Computed values

[r²SCAN+rVV10] bare m-HfO2(-111), band of the antisymmetric deformation of CH3 bonded to N (8 modes per cell) at the reacting site after the step SiMe2(NMe2)2 → SiMe2(NMe2)* + NMe2*, simulation cell of 1.3 nm² (remark: not checked against measurements; the product may have lower forms): per-cell infrared absorption intensity for light polarized normal to the surface = 14 km/mol
[r²SCAN+rVV10] SiO2 (amorphous, surface OH: 4.1 nm⁻²), band of the antisymmetric C-H stretch of CH3 bonded to C (2 modes per cell) at the reacting site after the step O-H* + (O)2Hf(NEtMe)2* → (O)3Hf(NEtMe)* + HNEtMe (earlier: Hf(NEtMe)4 binds at O-H and loses NEtMe as HNEtMe, then the grafted group loses NEtMe as HNEtMe to another O-H), simulation cell of 1.5 nm² (remark: not checked against measurements; one small patch, and a learned potential made the glass; the product may have lower forms): per-cell infrared absorption intensity for light polarized normal to the surface = 22 km/mol
[r²SCAN+rVV10] amorphous Si3N4 with 4.3 NH2/nm² and 4.3 NH/nm², band of the scissor of NH2 bonded to Si (4 modes per cell) at the reacting site after the step N-H* + SiMe3(NMe2) → N-SiMe3* + HNMe2, simulation cell of 1.2 nm² (remark: not checked against measurements; one small patch, and a learned potential made the glass; the product may have lower forms): per-cell infrared absorption intensity for light polarized normal to the surface = 71 km/mol
[r²SCAN+rVV10] H-terminated Si(001)-(2×1), band of the twist of SiH2 bonded to two Si (2 modes per cell) at the reacting site before the step H* + H* → H2(g) (with both atoms from the first of two neighbouring top atoms that aren't dimerised (SiH-H and SiH-H); each site atom also has an outer H), simulation cell of 2.4 nm² (remark: not checked against measurements): per-cell infrared absorption intensity for light polarized normal to the surface = 0.0 km/mol
[r²SCAN+rVV10] Ru(0001) with no preadsorbed species, band of the skeletal bend at O bonded to Al, C and Ru (mixed with the rock of CH3 bonded to C; the higher in wavenumber of 2 such; one mode per cell) at the reacting site after the step AlMe2(OiPr) → AlMe(OiPr)* + Me*, simulation cell of 1.0 nm² (remark: not checked against measurements; the product may have lower forms): per-cell infrared absorption intensity for light polarized normal to the surface = 2.0 km/mol
[rev-vdW-DF2] bare Mo(110), band of the up-and-down vibration of H bonded to three Mo (mixed with the in-plane vibration of H bonded to three Mo; one mode per cell) at the reacting site after the step aniline → NHPh* + H* (aniline dissociates at a bond to H), 1.1 nm² cell (remark: not checked against measurements; the product may have lower forms): per-cell infrared absorption intensity for light polarized normal to the surface = 0.5 km/mol
[GGA-PBEsol] bare Ge(100), with buckled dimers (p(2×2)), band of the Hf-N stretch of N bonded to two C and Hf (mixed with the rock of CH3 bonded to N; symmetric N-C stretch of CH3 bonded to N; one mode per cell) at the reacting site after the step Hf(NMe2)4 → Hf(NMe2)3* + NMe2*, 1.3 nm² cell (remark: not checked against measurements; another conformer than in r2SCAN+rVV10; the product may have lower forms; rough, from few k-points): infrared band strength per cell, summed over the two in-plane axes = 70 km/mol
[GGA-PBEsol] Ir(111), with a quarter layer of O in fcc hollows (2×2), band of the C-C stretch of CH bonded to two C and Ru (mixed with the bend of CH bonded to two C and Ru; C-C stretch of CH2 bonded to two C; the 3rd highest in wavenumber of 4 such; one mode per cell) at the reacting site after the step Ru(EtCp)2 → C14H17Ru* + H* (Ru(EtCp)2 dissociates at a C-H bond of an ethyl's CH3), 1.0 nm² cell (remark: not checked against measurements; the product may have lower forms): per-cell infrared absorption intensity for light polarized normal to the surface = 0.4 km/mol
[rev-vdW-DF2] Rh(111) with no preadsorbed species, band of the bend of CH bonded to two C and Co (the 2nd highest in wavenumber of 6 such; one mode per cell) at the reacting site after the step CoCp(CO)2 → Co(C5H5)(CO)* + CO*, simulation cell of 1.0 nm² (remark: not checked against measurements; the product may have lower forms): per-cell infrared absorption intensity for light polarized normal to the surface = 0.0 km/mol
[r²SCAN+rVV10] InGaZnO4 (amorphous, surface OH: 6.9 nm⁻²), band of the O-H stretch of hydrogen-bonded OH bonded to two Zn (one mode per cell) at the reacting site after the step O-HfCl3* + H2O → O-HfCl2(OH)* + HCl (earlier: HfCl4 binds at O-H and loses Cl as HCl), simulation cell of 1.2 nm² (remark: not checked against measurements; one small patch, and a learned potential made the glass; other bonds also changed, which the equation doesn't show; the product may have lower forms): per-cell infrared absorption intensity for light polarized normal to the surface = 28 km/mol
[r²SCAN+rVV10] hydroxyl-covered (0001) face of alpha-Al2O3 with 15.3 bridged OH groups/nm², band of the bend of CH bonded to two C (mixed with the C-C stretch of CH bonded to two C; antisymmetric deformation of CH3 bonded to C; the highest in wavenumber of 7 such; one mode per cell) at the reacting site after the step O-H* + Hf(MeCp)2Me(OMe) → O-Hf(MeCp)2(OMe)* + CH4, simulation cell of 1.4 nm² (remark: not checked against measurements; the product may have lower forms): per-cell infrared absorption intensity for light polarized normal to the surface = 3.5 km/mol
[rev-vdW-DF2] bare Al(111), band of the Al-Cl stretch of Cl bonded to Al and Mo (3 modes per cell) at the reacting site after the step MoOCl4 → MoOCl3* + Cl*, 1.1 nm² cell (remark: not checked against measurements; the product may have lower forms): per-cell infrared absorption intensity for light polarized normal to the surface = 11 km/mol